Ag2Pd2Ca5 in Cmce, #64 by r²SCAN → minimum Pd–Pd interatomic distance 2.75 angstrom, nearest-neighbour Ca–Pd distance 3.04 angstrom, nearest-neighbour Ca–Ag distance 3.12 angstrom
La6As2P3Se in C2/m, #12 by r2SCAN+rVV10 → ρλ along the worst axis 46.7 ×10⁻¹⁶ Ω m²